DFT results

## CaCu5-type ThFe₅
r²SCAN results
energy advantage of parallel spin alignment over the best alternative arrangement: 132 meV per magnetic atom

## TiFe₆Si (space group P4/mmm, No. 123)
r²SCAN results
energy advantage of parallel spin alignment over the best alternative arrangement: 135 meV per magnetic atom

## ScFeZnGa4 (space group P4/mmm)
r²SCAN results
energy advantage of parallel spin alignment over the best alternative arrangement: -147 meV per magnetic atom